Calculated properties

With HSE06 + Boltzmann transport with a constant mean free path, we obtain for SnNi<sub>2</sub>Zr<sub>2</sub> (P4<sub>2</sub>/mnm, tetragonal) (geometry optimized at the r²SCAN level) (remark: the same calculation in r2SCAN missed its lab check; the mean Hall coefficient's sign depends on the scattering that is assumed) an ordinary weak-field Hall coefficient at 295 K (negative if electron-like) (field along a) of -4.62 ×10⁻¹⁰ m³/C, an ordinary weak-field Hall coefficient at 295 K (negative if electron-like) (field along c) of 13.2 ×10⁻¹⁰ m³/C and an ordinary weak-field Hall coefficient at 295 K (negative if electron-like) (averaged over directions) of 1.31 ×10⁻¹⁰ m³/C.
With scalar-relativistic CCSD(T), we obtain for a free pair of neutral helium and bromine atoms (state: lowest found, energy reference: free atoms) (remark: not checked against measurements) an interaction energy (0.3 Å apart) of 594.5 eV, an interaction energy (0.35 Å apart) of 420.7 eV, an interaction energy (0.4 Å apart) of 310.0 eV, an interaction energy (0.45 Å apart) of 233.7 eV, an interaction energy (0.5 Å apart) of 177.8 eV and an interaction energy (0.6 Å apart) of 104.1 eV.
With r2SCAN+rVV10, we obtain for the etch step HCl(g) → Cl (on 1 Ti) + H (on 1 O) (HCl splitting its H-Cl bond, starting over Ti and O) on clean (110) facet of rutile-structured TiO<sub>2</sub> (1.15 nm² surface cell) (remark: not checked against measurements; no saddle was found; sensitive to the slab's thickness) an activation barrier (from the start of the path) of 0.00 eV.
With PBE0-D3(BJ)//ωB97X-D3(BJ), we obtain for the gas-phase dissociative ionization e⁻ + Se(iPr)2 → Se(iPr)⁺ + iPr + 2 e⁻ (remark: not checked against measurements) a thermochemical threshold energy at 0 K of 10.91 eV.
Calculations on CHCHCHCHC on Ru(10-11) with rev-vdW-DF2 (remark: this method missed its lab check) yield a formation energy (against CH4(g) and H2(g)) of 3.19 eV.
Calculations on a pair of substitutional ruthenium atoms on the Al sublattice of aluminum (Fm-3m, cubic) (108-site supercell, pair separation 4.03 Å, lattice-site separation 3.99 Å, 4 common host neighbors) with r²SCAN yield a change in the relaxation volume on pairing of 1.9 Å³, a largest displacement of a host atom of 0.09 Å, a Bader charge of Ru of -3.38 e, a shortest Ru-Al distance of 2.73 Å and a displacement of Ru off the lattice site of 0.02 Å.
Calculations on a surface Ni atom (bonded to 6 Al and 4 Ni, and to Si of the adsorbate; 0.1 Å below the adsorbate-free surface's top heavy atom) beside reacted trisilylamine (split into H7NSi3 (on Al and Ni) and 2 × H (on Ni)) on bare NiAl(110) surface (adsorbed at a surface density of 1.08 × 10¹⁴ per cm²) with RPBE ΔSCF on r2SCAN+rVV10 geometries (remark: its lab check passed, but had no case like this; other products may be lower) yield a core-level Ni 2p3/2 binding energy (from the Fermi level, calibrated to one measured line) of 853.26 eV and a core-level Ni 2p3/2 binding-energy shift (relative to the substrate's own line) of 0.39 eV.
Calculations on the gas-phase DEA reaction e⁻ + YI → Y + I⁻ with ωB97M-V//ωB97X-D3(BJ) (remark: not checked against measurements; an atom's spin-orbit lowering may be too small) yield a thermochemical threshold energy at 0 K of 0.62 eV.
With ωB97M-V//r2SCAN+rVV10, we obtain for the ligand transfer F* + SiCl4 → Cl* + SiFCl3, which hands Cl to a top Si atom (originally bonded to 3 N and 1 F) on β-Si3N4(0001) with 6.0 F and 6.0 NH per nm² (1.50 nm² cell) (remark: r2SCAN+rVV10 missed its lab check on barriers) an activation barrier (from the adsorbed state) of 2.38 eV, a transition-state energy (relative to the separated reactants) of 1.97 eV, a reverse barrier (from the adsorbed products) of 2.34 eV and an overall barrier (largest rise from any state to a later one, desorption included) of 2.38 eV.
Calculations on the Si–Ge bond-breaking step for Si(OSiH<sub>3</sub>)<sub>3</sub>-GeH<sub>3</sub> + OH⁻ in aqueous solution (cluster model of the SiGe underlying the native oxide) (3 additional explicit water molecules, 1 M etchant, associative mechanism) with ωB97M-V/SMD//B3LYP-D4 (remark: this method missed its lab check) yield an electronic energy of the product complex relative to the separated reactants of -178.9 kJ/mol.
With r2SCAN+rVV10, we obtain for a free-standing (01-12) film of 8 cation layers cut from α (corundum, R-3c) Al2O3 (indexed on a 4.8 × 4.8 × 13.0 Å cell, with 1 HF taken up on each face per 24 Å² cell) (remark: not checked against measurements; sensitive to the arrangement of H; the k-mesh can miss a band edge) an ionisation energy (mean of both faces) of 8.14 eV, an electron affinity (mean of both faces) of 2.53 eV and a calculated band gap (counting any surface states) of 5.61 eV.
With HSE06, we obtain for Cr on Si's site in alpha-quartz SiO2 (P3221) (charge -1, spin 3/2, about C2 symmetry, nucleus: Si with 4 O at 1.57 to 1.63 Å, 3.2 Å from the atom with the most spin, mean of 2 alike) (remark: the isotropic part lacks core polarization) a principal ²⁹Si hyperfine value (smallest in size) of -7.60 MHz, a principal ²⁹Si hyperfine value (middle in size) of -8.14 MHz and a principal ²⁹Si hyperfine value (largest in size) of -10.1 MHz.
With LAK on r2SCAN geometries, we obtain for an O atom (of a hydroxyl; neighbours Zn at 2.12 Å (which has 5 O), Zn at 2.14 Å (4 O), In at 2.25 Å (5 O); H at 0.972 Å; 0.97 Å from the defect) at an O vacancy holding two H (charge +2; as one H on metal and a hydroxyl; the missing O was bonded to 1 In and 3 Zn; nearest metals Zn at 2.0 Å, Zn at 2.3 Å, Zn at 2.4 Å, In at 2.4 Å and Zn at 3.2 Å) in a-InZnO (In:Zn = 1:3) (remark: such values missed their lab check; a learned potential made the glass) a quadrupole coupling C_Q of ¹⁷O of -5.80 MHz and a field-gradient asymmetry η of 0.71.
Calculations on the aqueous reaction HCl + Si(OH)4 → H2O + SiCl(OH)3 (undissociated molecules at 1 mol/L in pure water, no explicit solvent) with ωB97M-V/C-PCM//B3LYP-D4 (remark: checked against only a few measurements) yield a Gibbs energy of reaction at 25 °C of 15.2 kJ/mol.
Calculations on wurtzite GaN with 33.3% Y on the cation sublattice (no applied stress, one SQS realization with cell contents Ga<sub>32</sub>Y<sub>16</sub>N<sub>48</sub>, uniformly poled (one domain)) with r2SCAN+rVV10 (remark: not checked against measurements) yield a piezoelectric constant e33 of 1.88 C/m², a piezoelectric constant e31 of -0.71 C/m², a piezoelectric constant e15 of -0.39 C/m² and a piezoelectric constant e31,f of a clamped film of -1.74 C/m².
Calculations on the gas-phase reaction CH2CHCHCH2 → CH2CCCH2 + H2 with transition-state theory on CCSD(T)//PBE0-D3(BJ) with Lindemann falloff (remark: the same calculation in ωB97M-V missed its lab check on main-group rates) yield a log10 of the rate constant in s⁻¹ (300 °C, in 100 Pa of N2) of -30.3.